transition-state theory on rev-vdW-DF2//r2SCAN+rVV10 predicts that dimethylbis(methylcyclopentadienyl)hafnium adsorbed on a full inhibitor layer of acetylacetone (enol) (bound by Hacac + OH* → C5H7O2* + H2O; 3.3 per nm²) on a-HfO2 slab with 6.7 surface OH per nm² (1.19 nm² cell, gas at 10 Pa) (remark: not checked against measurements; one patch of a glass that a learned potential made; with estimated vibrations) has a base-10 logarithm of the equilibrium fractional coverage of the intact adsorbate at 250 °C, without reactions of -9.2.
r2SCAN+rVV10 predicts that the reaction RuCpEt(CO)2 → Ru(C5H5)Et(CO)* + CO* (RuCpEt(CO)2 = dicarbonyl(cyclopentadienyl)(ethyl)ruthenium) at a full inhibitor layer of acetic acid (bound by AcOH → C2H3O2* + ½ H2; 5.6 per nm²) on TiN(100) (clean surface) (1.78 nm² cell) (remark: an unconfirmed saddle) has a Ru–C distance between the reacting atoms in the transition state of 3.20 Å and a C–Ti distance between the reacting atoms in the transition state of 7.16 Å.
optB88-vdW//r2SCAN+rVV10 gives the reaction Si-H* + Hf(MeCp)2Me(OMe) → Si-Hf(MeCp)2(OMe)* + CH4 (Hf(MeCp)2Me(OMe) = methoxo(methyl)bis(methylcyclopentadienyl)hafnium) on α-cristobalite SiO2(101) surface with 4.9 Si-H groups per nm² (1.63 nm² cell) (remark: not checked against measurements) an adsorbed-product state energy with respect to the isolated reactants of -1.25 eV, a reaction energy from the separated reactants to the separated products of -1.01 eV and a reaction energy for desorption of the gaseous product of 0.24 eV.
rev-vdW-DF2//r2SCAN+rVV10 gives dicobalt hexacarbonyl tert-butylacetylene adsorbed on a full inhibitor layer of (dimethylamino)trimethylsilane (bound by SiMe3(NMe2) → SiC5H14N* + ½ H2; 1.9 per nm²), less one molecule per cell, on bare Ru(0001) (1.57 nm² cell) (remark: not checked against measurements) a molecular adsorption energy, E(surface + molecule) − E(surface) − E(molecule) of -6.67 eV.
r2SCAN+rVV10 gives H2O adsorbed on a full inhibitor layer of isopropanol (bound by iPrOH → C3H7O* + ½ H2; 3.4 per nm²) on clean Cu(111) surface (1.48 nm² cell) a Δμz of the cell on adsorption, with z along the outward normal and positive meaning positive end outward of -0.19 e Å, a work function change upon adsorption of 0.23 eV, a ZPE correction to the adsorption energy of 0.04 eV and an adsorption entropy from harmonic vibrational frequencies at 250 °C and 1 bar of -106 J/(mol K).
r2SCAN+rVV10 predicts that the reaction HfCl4 → HfCl3* + Cl* at a full inhibitor layer of (3-aminopropyl)triethoxysilane (bound by APTES → SiC7H18NO2* + C2H5O*; 1.3 per nm²), less one molecule per cell, on clean W(110) surface (1.48 nm² cell) has a Hf–Cl distance between the reacting atoms in the transition state of 3.12 Å and a Cl–W distance between the reacting atoms in the transition state of 2.69 Å.
transition-state theory on r2SCAN+rVV10 predicts that the reaction O-H* + HfCp(NMe2)3 → O-Hf(NMe2)3* + CpH (HfCp(NMe2)3 = (cyclopentadienyl)tris(dimethylamido)hafnium) on (2×1)-reconstructed Si(100) with each dimer capped by one OH and one H (OH groups all on the same side of the row) (1.18 nm² cell, gas at 10 Pa) (remark: this method missed its lab check on sticking probabilities; a higher saddle may lie on the way; a lower path may exist; with estimated vibrations) has a log10 of the net rate per site in s⁻¹ at 150 °C, ignoring competing reactions of -3.7, a log10 of the net rate per site in s⁻¹ at 250 °C, ignoring competing reactions of -3.6, a log10 of the net rate per site in s⁻¹ at 350 °C, ignoring competing reactions of -3.5 and a log10 of the net rate per site in s⁻¹ at 450 °C, ignoring competing reactions of -3.4.